{"formula": "AsSbSe2Te", "case": "two-dimensional crystal, bilayer, 180° twist, Se on top of Te", "xc": "SevenNet-0+D3(BJ) (machine-learned potential)", "binding energy per unit area between the two layers [J/m²]": 0.469}
{"formula": "GaTe", "case": "two-dimensional crystal, 2L, θ = 180°, Te-over-hollow registry", "xc": "PBE+D3(BJ)", "binding energy per unit area between the two layers [J/m²]": 0.309}
{"formula": "PtS2", "case": "two-dimensional crystal, double layer, interlayer rotation 180°, S–S eclipsed across the interface", "xc": "PET-OMat-S+D3(BJ) (machine-learned potential)", "binding energy per unit area between the two layers [J/m²]": 0.255}
{"formula": "MoSSe", "case": "two-dimensional crystal, bilayer, parallel stacking, S over Mo", "xc": "rev-vdW-DF2", "binding energy per unit area between the two layers [J/m²]": 0.361}
{"formula": "Al2SeS", "case": "sheet, two layers, parallel, Se over a hollow", "xc": "SevenNet-l3i5+D3(BJ) (machine-learned potential)", "binding energy per unit area between the two layers [J/m²]": 0.206}
{"formula": "WS2", "case": "sheet, two layers, turned 180°, S over W", "xc": "PBE+D3(BJ)", "binding energy per unit area between the two layers [J/m²]": 0.529}
{"formula": "O2Pt", "case": "two-dimensional crystal, 180°-twisted bilayer with O directly above non-interfacial O", "xc": "MACE-MPA-0+D3(BJ) (machine-learned potential)", "binding energy per unit area between the two layers [J/m²]": 0.608}
{"formula": "InS", "case": "two-dimensional crystal, 2L, θ = 180°, S-over-hollow registry", "xc": "PBE+D3(BJ)", "binding energy per unit area between the two layers [J/m²]": 0.286}
{"formula": "GaSe", "case": "two-dimensional crystal, bilayer, 180° twist, Se on top of Ga", "xc": "PET-OMat-S+D3(BJ) (machine-learned potential)", "binding energy per unit area between the two layers [J/m²]": 0.283}
{"formula": "ordered GaSe0.5S0.5", "case": "two-dimensional crystal, bilayer, 180° twist, Se on top of S", "xc": "DFT (LDA)", "binding energy per unit area between the two layers [J/m²]": 0.077}
{"formula": "BiSbSeTe2", "case": "two-dimensional crystal, bilayer, parallel stacking, Te over Bi", "xc": "PBE+D3(BJ)", "binding energy per unit area between the two layers [J/m²]": 0.366}
{"formula": "SeTeW", "case": "two-dimensional crystal, bilayer, 180° twist, Te on top of Se", "xc": "PBE+D3(BJ)", "binding energy per unit area between the two layers [J/m²]": 0.392}
{"formula": "ClY", "case": "two-dimensional crystal, double layer, interlayer rotation 180°, Cl–Cl eclipsed across the interface", "xc": "PBE+D3(BJ)", "binding energy per unit area between the two layers [J/m²]": 0.167}
{"formula": "PtSe2", "case": "two-dimensional crystal, two monolayers in the same orientation, selenium above selenium", "xc": "PET-OMAD-S+D3(BJ) (machine-learned potential)", "binding energy per unit area between the two layers [J/m²]": 0.466}
{"formula": "InTe", "case": "two-dimensional crystal, double layer, interlayer rotation 180°, Te–Te eclipsed across the interface", "xc": "r²SCAN+D4", "binding energy per unit area between the two layers [J/m²]": 0.104}
{"formula": "SnSe2", "case": "sheet, two layers, parallel, Se over a deeper Se", "xc": "PBE+D3(BJ)", "binding energy per unit area between the two layers [J/m²]": 0.349}